ScCoFeGe2 in I-4m2, (100) surface, 7.7 Å film by PBEsol (remark: doubtful) → work function 4.37 eV
V12GeAs3 in Fm-3 by PET-OMat-S (machine-learned potential) → transverse speed of sound in a polycrystal 3.373 km/s, elastic Debye temperature 472.8 K
W-Mo-Ir-Co compound WMoIr3Co3 in P-6m2 by BEEF-vdW → density of states within about 0.4 eV of the Fermi level 0.767 states/eV per atom, spin polarisation near the Fermi level 0.38 %, largest spin moment on one atom 0.832 μB
rubidium mercury bismuth bromide RbHgBiBr6 in P312, neutral interstitial F atom (F_i), 27-atom simulation cell by LDA (remark: doubtful) → net spin moment of the cell 0.000 μB, largest spin moment on one atom 0.000 μB
Cu4Al4S4TeSe3 in Pm by PBEsol → energy of mixing from CuAlSTe and CuAlSSe in the Ama2 structure 10.87 meV/atom
CdO in Fm-3m, neutral Cd vacancy, 32-atom cell, O-rich by PBEsol → defect formation energy 1.72 eV
Ra2PbTeO6 in Fm-3m, In dopant on a Pb site (InPb), substitution level 1/4 by r2SCAN → lattice constant a 8.692 Å, mean distance from the doped site to its 6 nearest neighbours 2.297 Å, change in volume per atom -2.097 %
TlGeVCl6 in P312 by PBEsol → bulk modulus 21 GPa
strontium rhodium oxide SrRh2O6 in P-31m by LDA → density of states within about 0.4 eV of the Fermi level 0.893 states/eV per atom, largest spin moment on one atom 0.023 μB
Cu-Ag-Al compound CuAg3Al3 in R3 by PET-MAD-S 1.6 (machine-learned potential) → shear modulus (Hill average) 26.68 GPa, Young's modulus (Hill average) 72.92 GPa, elastic constant C11 127.3 GPa, elastic constant C12 72.04 GPa, elastic constant C13 74.70 GPa, elastic constant C33 123.6 GPa
rubidium potassium copper arsenide RbK2Cu3As2 in R-3m, Sn dopant on an As site (SnAs), substitution level 1/8 by r²SCAN50 → net spin moment of the cell 1 μB, largest spin moment on one atom 0.296 μB
zirconium nickel phosphide Zr2NiP2 in P6_3/mmc, (10-10) face, 9.7 Å thick film by r2SCAN → surface energy 2.20 J/m2
hafnium platinum sulfide Hf3PtS8, neutral Pt antisite on the Hf site (PtHf) (site 1 of 2) in a sheet, 36-atom simulation cell by HSE06 → calculated widest gap near the Fermi level 2.134 eV, calculated gap between filled and empty levels 2.134 eV
Ni2GeO4 in Fd-3m, Au dopant on a Ni site (AuNi), substitution level 1/8 by r2SCAN → lattice constant a 8.323 Å, mean distance from the doped site to its 6 nearest neighbours 2.264 Å, change in volume per atom 3.696 %
barium vanadium ruthenium oxide BaVRuO6 in P312, (11-20) face, 5.1 Å thick film by r²SCAN+D3(BJ)-ATM (remark: not the ground state; doubtful: it includes the strain energy of another functional's geometry) → surface energy 0.45 J/m2
InGa3P3Sb (11-20) in P3m1, 6.0 Å thick film by mBEEF → calculated band gap 0.98 eV
Hf-Pd compound HfPd in Cmcm, Ag dopant on a Pd site (AgPd), substitution level 1/12 by LDA → density of states within about 0.4 eV of the Fermi level 0.774 states/eV per atom
V-Co-Au compound V2Co2Au in P4/mbm, (100) face, 10.2 Å thick film by r2SCAN (remark: doubtful: it includes the strain energy of another functional's geometry) → surface energy 2.57 J/m2
CaC2-III in C2/m, Ge dopant on a C site (GeC) (4-fold site), substitution level 1/48 by r²SCAN+SOC (remark: doubtful: it includes the strain energy of another functional's geometry) → substitution energy 2.61 eV
TiMo2NbTe7Se in Pm by r²SCAN+rVV10 → mean distance from Se to its 3 nearest neighbours 2.557 Å, mean distance from Te to its 3 nearest neighbours 2.760 Å
Sn2Ge2BSi7 in Cm, distant dopant pair by r²SCAN-L (remark: doubtful: it includes the strain energy of another functional's geometry) → interaction energy of the pair (negative for attraction) -0.179 eV
Cd3SnS4 in P4/mmm, neutral Cd vacancy (site 2 of 2), 32-atom cell, from the pure elements by PET-OMAD-S (machine-learned potential) → defect formation energy 1.16 eV
rock-salt CeSb (001), 6.3 Å thick film by optPBE-vdW → density of states within about 0.2 eV of the Fermi level 2.304 states/eV per atom, spin polarisation near the Fermi level 93.35 %, largest spin moment on one atom 0.906 μB
Au-Cu-Sn-Bi compound Au2Cu2Sn3Bi in P3m1, (11-20) face, 8.6 Å thick film by HSE06 → calculated band gap 0.00 eV
hafnium gallium nitride Hf10Ga6N in P-31m, (10-11) face, 8.7 Å thick film by PBEsol → density of states within about 0.2 eV of the Fermi level 0.912 states/eV per atom
Ti-Mn-Ir compound Ti4MnIr, film, in (110) orientation,, ~8 Å thick, outermost Ir replaced by Cu by PBEsol → mean distance to the nearest neighbour 2.487 Å, height between the outermost atoms 6.338 Å, distance from a replaced site to the nearest atom of the rest of the film 2.597 Å
Hf2Zr2S3Se5 in P1, Br dopant on a Se site (BrSe) (site 4 of 5), substitution level 1/10 by optB88-vdW (remark: doubtful: it includes the strain energy of another functional's geometry) → substitution energy -0.42 eV
scandium indium aluminum nitride ScIn2AlN4 in Amm2 by HISS → calculated widest gap near the Fermi level 3.168 eV, calculated gap between filled and empty levels 3.168 eV
Sr2Ag2In in C2/c by PBEsol → density of states within about 0.2 eV of the Fermi level 0.618 states/eV per atom
L12 TiRh3, Mo dopant on a Ti site (MoTi), substitution level 1/8 by r2SCAN → lattice constant a 3.821 Å, mean distance from the doped site to its 12 nearest neighbours 2.690 Å, change in volume per atom 0.028 %
WPtNi2 in I-4m2, neutral Ni-on-Pt antisite, 36-atom cell by r2SCAN → mean outward shift of the defect site's first shell of neighbours -0.052 Å, largest shift of a host atom 0.064 Å
Sn2SiGe3 in I-4m2, (100) surface, 4.2 Å film, hydrogen-capped by r2SCAN → ionization energy 4.88 eV